Simulation summary

We ran r2SCAN on HInO$_5$PRb in P4$_3$2$_1$2, no. 96 and found that its distance to the next valence band is 0.00 eV. When AlScYZn in F$\bar{4}$3m, no. 216 is calculated with r2SCAN, the permittivity at 633 nm (ε1) is 1.1 and the permittivity at 633 nm (ε2) is 25. When Sc$_2$Te in I4/mmm, no. 139 is calculated with r2SCAN, the volume is 22.8 Å³/atom. We ran r2SCAN+U on I$_8$Pu$_2$RbSr in P2/m, no. 10 and found that its electrons per atom (filled shells, Rb 4p) is 6.0, its band centre from the Fermi level (filled shells, Rb 4p) is -11.89 eV, its electrons per atom (filled shells, Pu 6d) is 1.6, its electrons per atom (filled shells, Pu 5f) is 5.6, its band centre from the Fermi level (filled shells, Pu 5f) is -1.39 eV and its electrons per atom (filled shells, I 5p) is 5.4. We ran r2SCAN on Ir$_5$Mg$_2$Si$_2$Sn in P4/mbm, no. 127 and found that its interband ε2 (3 eV) is 11 and its interband ε2 (5 eV) is 7.3. When As$_3$FrRb in Fmmm, no. 69 is calculated with HSE06, the computed least direct gap is 0.95 eV, the computed band gap with spin-orbit coupling is 0.85 eV and the computed least direct gap with spin-orbit coupling is 0.94 eV. When Al$_2$LaPd$_3$ in Cmcm, no. 63 is calculated with r2SCAN, the width of hyperbolic range is 0.00 eV and the mean interband ε2 from 800 to 2500 nm is 42. When C$_5$H$_6$ClCrNO$_3$ in Cc, no. 9 is calculated with r2SCAN+rVV10, the electron effective mass is 32.00 m_e. When Ga$_6$Ni$_6$Sc in Immm, no. 71 is calculated with r2SCAN, the magnetic moment is 0.06 μB/atom. We ran HSE06 on Cs$_2$I$_6$O$_{18}$Sn in R$\bar{3}$, no. 148 and found that its computed band gap is 4.61 eV. We ran r2SCAN on Ir$_2$Mg$_2$Sn in Immm, no. 71 and found that its interband ε2 (3 eV) is 8.3 and its interband ε2 (5 eV) is 12. When AgMgSe$_4$Sn$_2$ in P2/m, no. 10 is calculated with r2SCAN, the elastic constant (C11) is 98.3 GPa, the elastic constant (C12) is 40.3 GPa, the elastic constant (C13) is 47.0 GPa, the elastic constant (C22) is 101 GPa, the elastic constant (C23) is 46.2 GPa and the elastic constant (C33) is 93.4 GPa.